Relaxed structures from a DFT study of C on Si's site near the interface of nitrided SiO2 on the polar faces of 4H-SiC

They can include metastable forms and reference structures, such as a clean host or a free molecule. Learned potentials proposed many of the starting structures, and made any amorphous part.

A periodic cell (C84H3N13O62Si121, charge +1, net moment 1 μB), relaxed in r2SCAN:
283
Lattice="11.0972 0 0 -0.4268 11.089 0 -0.4669 -0.38 26.8402" pbc="T T T"
C 7.988 0.705 0.546
C 2.028 2.062 0.72
C 3.289 7.288 0.694
C 0.212 7.951 0.682
C 10.132 2.942 0.798
C 6.343 6.517 0.755
N 5.007 1.381 0.925
C 1.219 5.061 0.866
N 8.377 8.79 0.886
N 5.408 9.569 0.866
N 2.453 10.253 0.944
N 10.546 10.974 0.899
N 7.097 3.612 0.973
N 4.196 4.288 0.975
N 9.253 5.827 1.006
Si 7.106 10.011 1.249
Si 9.731 1.139 1.306
Si 6.683 1.906 1.348
Si 5.03 7.855 1.276
Si 1.997 8.553 1.325
Si 10.049 9.292 1.289
Si 1.579 0.327 1.359
Si 3.76 2.592 1.36
Si 0.766 3.335 1.425
Si 8.779 4.139 1.427
Si 5.844 4.78 1.435
Si 2.947 5.517 1.427
Si 8.051 7.08 1.399
Si 4.142 10.762 1.357
Si -0.155 6.253 1.462
C 9.686 1.138 3.213
C 6.712 1.862 3.243
C 4.997 7.777 3.197
C 1.996 8.5 3.227
C 10.128 9.242 3.208
C 7.131 10.033 3.184
C 4.146 10.738 3.249
C 1.581 0.382 3.251
C 3.716 2.596 3.26
C 0.748 3.339 3.294
C 8.833 4.093 3.298
C 5.858 4.833 3.304
C 2.885 5.567 3.297
C -0.117 6.292 3.316
C 7.982 7.061 3.278
Si 8.84 10.491 3.838
Si 6.281 0.145 3.872
Si 3.291 0.874 3.886
Si 0.302 1.61 3.878
Si 8.409 2.358 3.883
Si 5.429 3.095 3.896
Si 2.456 3.834 3.91
Si 10.549 4.565 3.917
Si 7.558 5.334 3.918
Si 4.586 6.068 3.903
Si 1.594 6.79 3.901
Si 9.692 7.542 3.898
Si 6.701 8.302 3.854
Si 3.714 9.01 3.856
Si 0.725 9.742 3.865
C 8.839 10.486 5.75
C 6.282 0.145 5.778
C 3.295 0.88 5.785
C 0.302 1.614 5.774
C 8.413 2.359 5.781
C 5.435 3.101 5.79
C 2.45 3.841 5.799
C 10.55 4.574 5.8
C 7.558 5.331 5.805
C 4.582 6.07 5.797
C 1.59 6.795 5.797
C 9.69 7.541 5.79
C 6.697 8.288 5.771
C 3.715 9.01 5.77
C 0.73 9.741 5.767
Si 1.585 0.377 6.38
Si 9.69 1.118 6.38
Si 6.71 1.867 6.408
Si 3.731 2.608 6.404
Si 0.737 3.342 6.399
Si 8.834 4.091 6.4
Si 5.853 4.831 6.419
Si 2.878 5.57 6.412
Si -0.126 6.307 6.4
Si 7.98 7.057 6.412
Si 4.996 7.791 6.413
Si 2.012 8.518 6.405
Si 10.12 9.263 6.393
Si 7.133 10.005 6.397
Si 4.149 10.736 6.399
C 1.588 0.374 8.267
C 9.69 1.115 8.265
C 6.709 1.873 8.306
C 3.735 2.614 8.291
C 0.737 3.345 8.289
C 8.828 4.098 8.28
C 5.848 4.833 8.318
C 2.878 5.573 8.303
C -0.132 6.312 8.284
C 7.982 7.055 8.316
C 4.994 7.787 8.318
C 2.01 8.519 8.311
C 10.123 9.267 8.295
C 7.133 10.003 8.301
C 4.151 10.737 8.303
Si -0.118 -0.095 8.901
Si 7.988 0.639 8.926
Si 5.001 1.378 8.932
Si 2.036 2.089 8.871
Si 10.094 2.848 8.859
Si 7.131 3.603 8.934
Si 1.164 5.101 8.889
Si 9.267 5.813 8.928
Si 6.274 6.558 8.949
Si 0.295 8.025 8.922
Si 8.419 8.782 8.93
Si 5.429 9.505 8.943
Si 2.442 10.246 8.918
Si 4.144 4.338 8.951
Si 3.288 7.292 8.953
C 2.045 2.075 10.743
C 10.086 2.846 10.715
C -0.11 -0.087 10.812
C 7.991 0.645 10.83
C 4.994 1.38 10.835
C 7.135 3.612 10.835
C 1.162 5.11 10.761
C 9.27 5.812 10.838
C 0.285 8.02 10.841
C 8.431 8.792 10.844
C 2.44 10.243 10.831
C 4.138 4.343 10.874
C 6.276 6.563 10.857
C 3.273 7.292 10.888
C 5.429 9.497 10.854
Si 0.73 3.337 11.154
Si 1.593 0.387 11.419
Si 9.707 1.156 11.424
Si 6.702 1.887 11.442
Si 8.863 4.073 11.438
Si 7.997 7.063 11.448
Si 1.974 8.534 11.439
Si 10.145 9.29 11.422
Si 3.7 2.606 11.466
Si 5.861 4.836 11.488
Si 2.834 5.557 11.506
Si -0.124 6.277 11.483
Si 4.987 7.772 11.508
Si 7.138 10.015 11.463
Si 4.157 10.74 11.453
C 0.741 3.293 12.883
C 9.724 1.185 13.326
C 6.685 1.896 13.314
C 8.029 7.106 13.319
C 4.169 10.725 13.349
C 3.651 2.589 13.382
C 8.898 4.059 13.363
C 5.892 4.851 13.406
C -0.134 6.24 13.447
C 4.93 7.757 13.435
C 1.805 8.692 13.388
C 10.355 9.382 13.41
C 7.176 10.017 13.357
C 1.556 0.2 13.469
C 2.794 5.558 13.456
C 0.727 9.795 13.574
Si 0.35 1.78 13.891
Si 8.401 2.371 13.936
Si 2.2 3.736 13.911
Si -0.379 4.351 13.913
Si 7.667 5.355 13.927
Si 3.639 9.047 13.942
Si 6.294 0.17 13.956
Si 3.326 0.83 14.013
Si 5.411 3.128 14.001
Si 9.748 7.615 13.979
Si 6.7 8.291 13.991
Si 8.889 10.584 13.972
Si 4.535 5.985 14.079
Si 1.504 6.801 14.096
C 0.735 3.249 15.206
O 7.941 5.474 15.539
H 6.713 8.276 15.472
O 3.644 0.933 15.633
O 8.398 2.195 15.574
O 3.46 8.947 15.565
O 8.606 10.758 15.6
N 6.324 0.408 15.697
O 4.515 5.676 15.715
N 9.552 7.799 15.694
N 5.363 3.099 15.756
N 1.545 6.879 15.886
N 0.758 9.413 16.132
Si 7.947 0.755 16.215
Si 5.064 1.453 16.299
H 0.714 3.21 16.295
Si 8.982 6.325 16.434
Si 2.179 8.436 16.409
Si 4.998 4.49 16.748
O 10.344 5.417 16.675
Si 10.439 8.727 16.869
Si 0.564 6.227 17.236
O 6.117 5.175 17.711
O 8.206 6.79 17.741
O 7.933 0.853 17.792
O 3.907 3.911 17.838
O 4.925 1.506 17.912
O -0.093 7.573 17.874
O 2.706 8.262 17.9
O 9.676 9.65 17.939
Si 6.869 6.348 18.533
O 1.168 5.599 18.62
O 5.943 7.668 18.714
O 0.287 0.604 18.838
Si 3.995 2.564 18.758
O 2.526 1.922 18.93
Si 7.614 0.401 19.306
O 2.059 10.341 19.301
O 6.048 10.329 19.345
Si 9.987 10.471 19.298
Si 2.507 8.79 19.412
Si 1.744 0.675 19.554
Si 5.558 8.829 19.783
O 9.006 -0.162 19.866
O 7.449 5.796 19.925
O 7.361 1.757 20.139
O 10.154 6.169 20.14
Si 0.691 6.326 20.051
O 1.45 7.785 20.127
O 3.97 8.787 20.081
O 4.598 2.792 20.226
O -0.39 9.788 20.611
Si 8.801 5.505 20.771
O 8.907 3.879 20.893
O 1.484 0.801 21.159
O 6.281 8.428 21.161
Si 7.883 2.708 21.36
O 1.209 5.598 21.405
Si 5.1 2.609 21.751
O 6.513 3.389 21.917
Si 0.225 10.664 21.86
O 5.42 1.067 22.157
O 8.559 6.151 22.221
O 7.633 10.394 22.191
O 8.608 1.824 22.509
Si 6.626 9.19 22.531
O 3.948 3.111 22.749
O 10.549 0.106 22.776
O 1.255 9.881 22.833
Si 8.983 0.331 23.017
Si 1.293 5.764 23.01
O 5.313 9.802 23.239
O 2.346 6.91 23.442
Si 5.279 0.227 23.535
Si 7.724 6.597 23.51
O 7.324 8.149 23.503
O 1.816 4.365 23.598
O 6.398 5.682 23.669
O -0.106 6.13 23.722
O 3.721 0.206 23.884
Si 3.178 3.649 24.055
Si 2.04 10.339 24.184
O 8.645 0.015 24.586
O 4.591 7.3 24.69
O 6.149 0.857 24.77
O 4.206 4.658 24.788
Si 5.298 5.844 24.83
O 8.634 6.508 24.822
Si 2.994 7.506 24.79
O 2.578 9.039 24.953
O 1.507 0.115 25.147
O 2.656 2.512 25.08
Si 10.132 6.045 25.092
O -0.053 2.145 25.21
O 8.27 2.372 25.35
Si 7.606 0.867 25.511
O 10.003 4.463 25.462
Si 1.423 1.642 25.686
Si 9.739 2.908 25.818
O 2.533 6.68 26.12
O -0.282 7.145 26.113
O 6.134 5.856 26.209
H 0.799 4.686 26.616

A periodic cell (C84H3N13O62Si121, charge +2), relaxed in r2SCAN:
283
Lattice="11.0972 0 0 -0.4268 11.089 0 -0.4669 -0.38 26.8402" pbc="T T T"
C 7.983 0.697 0.548
C 2.027 2.055 0.71
C 3.286 7.284 0.693
C 0.21 7.943 0.686
C 10.128 2.936 0.795
C 6.341 6.51 0.757
N 5.005 1.372 0.928
C 1.215 5.053 0.864
N 8.375 8.782 0.892
N 5.406 9.562 0.87
N 2.451 10.246 0.944
N 10.543 10.967 0.899
N 7.094 3.602 0.976
N 4.193 4.279 0.977
N 9.25 5.82 1.013
Si 9.727 1.132 1.302
Si 6.681 1.896 1.349
Si 5.029 7.85 1.278
Si 1.995 8.549 1.33
Si 10.046 9.286 1.29
Si 7.103 10.004 1.251
Si 1.577 0.321 1.353
Si 3.756 2.582 1.356
Si 0.763 3.326 1.419
Si 8.777 4.13 1.427
Si 5.842 4.771 1.434
Si 2.944 5.509 1.422
Si 8.05 7.073 1.404
Si 4.14 10.754 1.358
Si -0.158 6.244 1.463
C 1.579 0.373 3.249
C 9.684 1.127 3.214
C 6.71 1.851 3.246
C 4.994 7.767 3.201
C 1.994 8.492 3.232
C 10.127 9.233 3.212
C 7.129 10.022 3.189
C 3.713 2.586 3.261
C 0.746 3.328 3.293
C 8.831 4.082 3.301
C 5.856 4.823 3.307
C 2.882 5.559 3.296
C -0.119 6.282 3.32
C 7.98 7.052 3.284
C 4.143 10.728 3.252
Si 8.837 10.481 3.84
Si 6.277 0.134 3.875
Si 3.288 0.863 3.885
Si 0.3 1.598 3.877
Si 8.407 2.347 3.884
Si 5.427 3.083 3.893
Si 2.454 3.824 3.906
Si 10.547 4.554 3.915
Si 7.558 5.323 3.919
Si 4.583 6.058 3.901
Si 1.592 6.781 3.902
Si 9.69 7.533 3.901
Si 6.699 8.293 3.859
Si 3.711 9.002 3.859
Si 0.722 9.734 3.866
C 6.278 0.13 5.787
C 3.292 0.866 5.788
C 0.301 1.599 5.777
C 8.413 2.344 5.786
C 5.436 3.087 5.79
C 2.448 3.829 5.8
C 10.548 4.562 5.803
C 7.559 5.319 5.808
C 4.579 6.058 5.8
C 1.587 6.784 5.801
C 9.688 7.53 5.797
C 6.694 8.276 5.778
C 3.712 8.998 5.776
C 0.728 9.729 5.773
C 8.837 10.472 5.756
Si 1.583 0.362 6.385
Si 9.69 1.102 6.384
Si 6.71 1.852 6.409
Si 3.732 2.594 6.396
Si 0.735 3.327 6.392
Si 8.833 4.076 6.399
Si 5.854 4.818 6.413
Si 2.875 5.558 6.408
Si -0.127 6.294 6.4
Si 7.979 7.045 6.415
Si 4.993 7.779 6.415
Si 2.009 8.507 6.41
Si 10.118 9.251 6.4
Si 7.131 9.99 6.403
Si 4.144 10.722 6.405
C 1.587 0.359 8.278
C 9.691 1.095 8.275
C 6.709 1.855 8.311
C 3.74 2.602 8.285
C 0.733 3.332 8.288
C 8.827 4.081 8.283
C 5.85 4.818 8.312
C 2.876 5.561 8.307
C -0.135 6.299 8.291
C 7.982 7.042 8.323
C 4.988 7.775 8.322
C 2.004 8.508 8.322
C 10.122 9.253 8.306
C 7.133 9.986 8.313
C 4.143 10.721 8.316
Si -0.116 -0.114 8.919
Si 7.989 0.622 8.932
Si 5.002 1.361 8.93
Si 2.042 2.079 8.853
Si 10.09 2.828 8.857
Si 7.13 3.586 8.93
Si 4.149 4.326 8.936
Si 1.162 5.085 8.879
Si 9.264 5.796 8.927
Si 6.27 6.544 8.941
Si 0.293 8.013 8.934
Si 8.422 8.768 8.946
Si 5.426 9.491 8.949
Si 2.434 10.228 8.941
Si 3.282 7.283 8.96
C 2.058 2.09 10.719
C 10.086 2.821 10.72
C -0.102 -0.107 10.844
C 7.992 0.626 10.843
C 4.992 1.364 10.839
C 7.136 3.591 10.835
C 1.162 5.1 10.766
C 9.266 5.79 10.841
C 6.268 6.548 10.846
C 0.279 7.995 10.85
C 4.149 4.337 10.856
C 3.26 7.285 10.896
C 8.442 8.777 10.868
C 5.425 9.485 10.865
C 2.424 10.226 10.874
Si 0.728 3.312 11.127
Si 1.596 0.408 11.446
Si 9.712 1.128 11.432
Si 6.702 1.867 11.444
Si 3.714 2.61 11.448
Si 8.861 4.052 11.434
Si 7.984 7.041 11.432
Si 5.867 4.823 11.476
Si 2.846 5.543 11.488
Si -0.132 6.261 11.482
Si 4.979 7.756 11.5
Si 1.944 8.507 11.495
Si 10.166 9.263 11.486
Si 7.139 9.994 11.472
Si 4.145 10.726 11.461
C 0.757 3.378 12.862
C 1.677 0.747 13.328
C 9.747 1.152 13.345
C 6.688 1.869 13.32
C 7.977 7.047 13.3
C 3.701 2.644 13.366
C 8.897 4.029 13.362
C 5.901 4.834 13.396
C 2.832 5.51 13.431
C 4.926 7.736 13.425
C 1.8 8.525 13.44
C 7.169 9.992 13.371
C 4.141 10.705 13.365
C -0.142 6.223 13.459
C 10.307 9.261 13.462
Si 0.326 1.865 13.924
Si 8.404 2.339 13.939
Si 2.225 3.744 13.9
Si -0.4 4.375 13.918
Si 7.652 5.311 13.929
Si 6.284 0.146 13.975
Si 3.383 0.907 14.022
Si 5.451 3.13 14.014
Si 9.646 7.516 13.963
Si 6.683 8.261 13.992
Si 3.636 9.001 13.953
Si 8.881 10.534 14.007
Si 4.557 5.967 14.074
Si 1.547 6.661 14.116
C 0.579 9.144 14.143
C 0.725 3.31 15.189
O 7.927 5.414 15.546
H 6.684 8.231 15.471
N 0.652 9.22 15.507
O 3.646 0.976 15.64
O 8.407 2.178 15.575
O 3.487 8.934 15.574
O 8.582 10.736 15.623
N 6.311 0.405 15.713
O 4.55 5.676 15.708
N 9.418 7.744 15.655
N 5.387 3.103 15.767
N 1.654 6.749 15.886
Si 7.933 0.754 16.23
Si 5.068 1.468 16.328
H 0.702 3.258 16.277
Si 2.133 8.393 16.258
Si 8.956 6.275 16.446
Si 10.384 8.75 16.645
O 10.354 5.426 16.666
Si 5.021 4.499 16.758
Si 0.586 6.238 17.194
O -0.007 7.691 17.646
O 6.139 5.173 17.721
O 9.889 9.789 17.75
O 7.911 0.889 17.798
O 3.921 3.937 17.843
O 8.248 6.737 17.783
O 2.372 8.687 17.78
O 4.886 1.521 17.932
O 1.143 5.68 18.613
Si 6.887 6.337 18.56
O 5.997 7.682 18.68
Si 4.011 2.613 18.8
O 0.31 0.701 18.855
O 2.522 2.051 19.055
Si 10.054 10.501 19.21
Si 7.628 0.366 19.302
O 6.014 10.344 19.317
Si 2.42 8.933 19.376
O 2.116 10.508 19.537
Si 1.718 0.813 19.669
Si 5.527 8.835 19.724
O 8.579 10.758 19.731
O 3.929 8.726 19.869
O 7.437 5.794 19.964
Si 0.673 6.394 20.049
O 10.136 6.223 20.114
O 1.401 7.865 20.053
O 7.464 1.708 20.171
O 4.693 2.839 20.23
O -0.348 9.828 20.541
Si 8.815 5.508 20.777
O 8.958 3.883 20.874
O 6.16 8.452 21.148
O 1.334 0.928 21.247
Si 7.963 2.695 21.372
O 1.204 5.683 21.396
Si 5.165 2.624 21.766
O 6.595 3.372 21.937
Si 0.196 10.667 21.856
O 7.555 10.436 22.131
O 5.449 1.072 22.156
O 8.589 6.13 22.236
O 8.707 1.817 22.513
Si 6.576 9.209 22.502
O 10.493 -0.065 22.809
O 4.012 3.13 22.759
O 1.283 9.902 22.782
Si 8.95 0.291 23.011
Si 1.306 5.787 23.008
O 5.295 9.811 23.273
O 2.359 6.929 23.448
O 7.339 8.168 23.426
Si 5.272 0.245 23.541
O 1.847 4.372 23.533
Si 7.733 6.617 23.498
O 6.402 5.71 23.669
O -0.089 6.124 23.737
O 3.708 0.244 23.858
Si 3.196 3.664 24.04
Si 2.039 10.361 24.152
O 8.578 -0.024 24.57
O 4.599 7.322 24.713
O 6.119 0.881 24.789
O 4.202 4.685 24.792
Si 5.303 5.862 24.834
O 8.64 6.556 24.815
Si 3.002 7.534 24.793
O 2.584 9.069 24.931
O 1.499 0.13 25.115
O 2.651 2.537 25.068
Si 10.125 6.05 25.093
O -0.053 2.161 25.202
O 8.27 2.351 25.344
Si 7.584 0.859 25.512
O 9.967 4.469 25.46
Si 1.424 1.652 25.669
Si 9.731 2.907 25.811
O 2.525 6.708 26.121
O -0.28 7.139 26.122
O 6.141 5.857 26.213
H 0.791 4.68 26.614

A periodic cell (C84H3N13O62Si121, charge +2), relaxed in r2SCAN:
283
Lattice="11.0972 0 0 -0.4268 11.089 0 -0.4669 -0.38 26.8402" pbc="T T T"
C 7.978 0.693 0.548
C 2.022 2.055 0.711
C 3.281 7.287 0.699
C 0.203 7.941 0.689
C 10.121 2.935 0.797
C 6.337 6.509 0.762
N 4.998 1.372 0.934
C 1.208 5.052 0.869
N 8.368 8.779 0.898
N 5.399 9.56 0.876
N 2.442 10.244 0.948
N 10.536 10.965 0.904
N 7.089 3.602 0.982
N 4.187 4.279 0.983
N 9.243 5.818 1.02
Si 9.721 1.131 1.304
Si 5.022 7.846 1.279
Si 1.987 8.545 1.333
Si 10.04 9.282 1.294
Si 7.097 10.002 1.253
Si 1.57 0.321 1.354
Si 6.675 1.895 1.351
Si 3.749 2.583 1.361
Si 0.757 3.325 1.422
Si 8.771 4.129 1.432
Si 5.836 4.771 1.439
Si 2.938 5.51 1.424
Si 8.043 7.07 1.409
Si 4.131 10.752 1.36
Si -0.165 6.243 1.467
C 9.677 1.128 3.22
C 4.987 7.764 3.205
C 1.984 8.491 3.239
C 10.119 9.232 3.22
C 7.122 10.021 3.193
C 1.57 0.374 3.256
C 6.702 1.85 3.252
C 3.703 2.585 3.268
C 0.738 3.327 3.3
C 8.825 4.08 3.309
C 5.848 4.821 3.315
C 2.874 5.556 3.302
C -0.126 6.279 3.327
C 7.974 7.049 3.292
C 4.134 10.727 3.256
Si 8.83 10.482 3.843
Si 6.269 0.132 3.874
Si 3.278 0.864 3.89
Si 0.292 1.599 3.884
Si 8.4 2.346 3.888
Si 5.415 3.081 3.9
Si 2.445 3.822 3.915
Si 10.54 4.552 3.924
Si 7.551 5.319 3.925
Si 4.573 6.055 3.906
Si 1.583 6.779 3.907
Si 9.685 7.53 3.906
Si 6.691 8.29 3.858
Si 3.703 8.999 3.858
Si 0.715 9.735 3.871
C 6.269 0.129 5.784
C 3.281 0.867 5.797
C 0.292 1.602 5.792
C 8.404 2.343 5.794
C 5.417 3.083 5.803
C 2.436 3.827 5.815
C 10.542 4.558 5.819
C 7.551 5.313 5.819
C 4.566 6.054 5.807
C 1.579 6.782 5.809
C 9.684 7.526 5.806
C 6.686 8.274 5.778
C 3.704 8.996 5.775
C 0.721 9.734 5.783
C 8.829 10.477 5.764
Si 1.576 0.369 6.4
Si 9.682 1.108 6.396
Si 6.697 1.849 6.405
Si 3.711 2.59 6.418
Si 0.728 3.325 6.415
Si 8.828 4.07 6.41
Si 5.839 4.815 6.415
Si 2.861 5.555 6.423
Si -0.131 6.291 6.412
Si 7.969 7.043 6.41
Si 4.983 7.777 6.411
Si 2.002 8.507 6.407
Si 10.11 9.252 6.399
Si 7.121 9.991 6.397
Si 4.135 10.72 6.399
C 1.579 0.367 8.304
C 9.685 1.108 8.3
C 6.696 1.853 8.307
C 3.709 2.592 8.325
C 0.728 3.325 8.323
C 8.825 4.073 8.309
C 5.832 4.814 8.315
C 2.855 5.552 8.33
C -0.133 6.291 8.315
C 7.968 7.042 8.317
C 4.977 7.77 8.318
C 1.999 8.506 8.317
C 10.111 9.255 8.302
C 7.122 9.989 8.307
C 4.136 10.718 8.308
Si -0.124 -0.115 8.923
Si 7.977 0.622 8.926
Si 4.99 1.354 8.925
Si 2.007 2.078 8.931
Si 10.106 2.834 8.902
Si 7.111 3.582 8.916
Si 4.132 4.319 8.949
Si 1.149 5.06 8.927
Si 9.251 5.804 8.915
Si 6.256 6.541 8.934
Si 0.287 8.022 8.922
Si 8.408 8.771 8.932
Si 5.415 9.488 8.938
Si 2.43 10.227 8.934
Si 3.271 7.277 8.957
C -0.115 -0.106 10.833
C 7.982 0.629 10.839
C 4.991 1.351 10.825
C 10.108 2.838 10.807
C 7.104 3.588 10.821
C 9.25 5.806 10.828
C 6.252 6.542 10.839
C 0.276 8.026 10.835
C 8.419 8.781 10.845
C 2.433 10.215 10.846
C 2.009 2.06 10.863
C 4.128 4.319 10.872
C 1.141 5.054 10.853
C 3.252 7.272 10.892
C 5.414 9.477 10.851
Si 9.698 1.116 11.43
Si 6.69 1.862 11.436
Si 0.728 3.301 11.354
Si 8.811 4.067 11.372
Si -0.141 6.311 11.42
Si 7.96 7.058 11.42
Si 1.587 0.318 11.501
Si 3.722 2.576 11.451
Si 5.842 4.825 11.474
Si 2.844 5.543 11.499
Si 4.969 7.753 11.494
Si 1.959 8.513 11.489
Si 10.129 9.284 11.472
Si 7.118 9.992 11.458
Si 4.144 10.717 11.451
C 9.712 1.149 13.345
C 6.689 1.881 13.31
C 3.7 2.548 13.345
C 0.651 3.369 13.275
C 8.791 4.071 13.312
C 7.965 7.088 13.283
C 4.154 10.711 13.342
C 5.862 4.838 13.399
C -0.164 6.341 13.41
C 4.921 7.738 13.42
C 1.831 8.586 13.397
C 10.263 9.347 13.408
C 7.133 10.002 13.353
C 1.573 0.156 13.494
C 2.813 5.532 13.458
Si 10.467 4.622 13.596
Si 0.349 1.514 13.913
Si 8.392 2.351 13.93
Si 2.42 3.749 13.889
Si 7.589 5.377 13.919
Si 9.638 7.651 13.932
Si 3.638 9.02 13.922
Si 6.268 0.157 13.966
Si 3.316 0.803 14.033
Si 5.434 3.115 14.009
Si 6.662 8.28 13.984
C 0.673 9.638 13.996
Si 8.831 10.529 13.973
Si 4.547 5.993 14.091
Si 1.546 6.792 14.097
C 1.044 2.943 14.896
O 7.971 5.445 15.509
H 6.676 8.249 15.463
O 3.483 9.014 15.542
N 0.658 9.457 15.513
O 3.637 0.949 15.64
O 8.41 2.211 15.561
H 0.436 3.479 15.631
N 9.43 7.805 15.622
O 8.56 10.759 15.591
N 6.308 0.427 15.702
O 4.551 5.686 15.717
N 5.356 3.104 15.757
N 1.673 6.883 15.846
Si 7.928 0.776 16.219
Si 2.065 8.591 16.198
Si 5.046 1.463 16.324
Si 9.034 6.306 16.386
O 10.463 5.45 16.497
Si 10.433 8.852 16.567
Si 5.036 4.506 16.763
Si 0.634 6.326 17.134
O -0.023 7.74 17.585
O 6.186 5.177 17.686
O 2.287 8.874 17.735
O 9.823 9.787 17.731
O 7.929 0.928 17.783
O 8.371 6.641 17.776
O 4.889 1.528 17.93
O 3.951 3.954 17.864
Si 6.976 6.317 18.527
O 1.145 5.73 18.557
O 6.149 7.702 18.623
O 0.439 0.623 18.777
Si 4.042 2.627 18.821
O 2.559 2.069 19.105
Si 10.1 10.497 19.168
Si 7.682 0.405 19.297
Si 2.468 8.971 19.333
O 6.105 10.344 19.296
O 9.097 -0.197 19.741
Si 1.773 0.802 19.691
O 4.002 8.68 19.691
Si 5.6 8.829 19.657
O 2.239 10.533 19.678
O 7.476 5.773 19.947
Si 0.705 6.426 20.017
O 1.465 7.88 20.006
O 10.169 6.24 20.111
O 7.468 1.744 20.162
O 4.747 2.864 20.236
O -0.322 9.803 20.503
Si 8.853 5.512 20.773
O 9.002 3.888 20.885
O 6.143 8.445 21.119
O 1.275 0.937 21.237
Si 7.995 2.704 21.375
O 1.233 5.718 21.372
Si 5.204 2.637 21.776
Si 0.186 10.646 21.832
O 6.635 3.38 21.96
O 7.535 10.436 22.098
O 5.475 1.08 22.154
O 8.596 6.137 22.225
O 8.736 1.801 22.498
Si 6.56 9.205 22.471
O 10.475 -0.133 22.793
O 4.043 3.134 22.766
O 1.287 9.906 22.765
Si 8.944 0.268 22.989
Si 1.321 5.796 22.988
O 5.283 9.807 23.249
O 2.366 6.936 23.45
O 7.331 8.171 23.397
Si 5.272 0.244 23.529
O 1.867 4.375 23.494
Si 7.736 6.624 23.485
O 6.406 5.717 23.672
O -0.076 6.112 23.73
O 3.706 0.255 23.835
Si 3.206 3.671 24.032
Si 2.04 10.369 24.134
O 8.564 -0.036 24.549
O 4.603 7.33 24.725
O 6.112 0.867 24.79
O 4.2 4.697 24.793
Si 5.306 5.87 24.837
O 8.65 6.573 24.797
Si 3.004 7.543 24.797
O 2.589 9.081 24.921
O 1.503 0.139 25.103
O 2.646 2.551 25.062
Si 10.129 6.052 25.083
O -0.055 2.166 25.204
O 8.27 2.339 25.34
Si 7.582 0.848 25.503
O 9.954 4.471 25.457
Si 1.425 1.658 25.664
Si 9.725 2.908 25.81
O 2.518 6.721 26.123
O -0.284 7.132 26.124
O 6.144 5.855 26.218
H 0.781 4.679 26.618
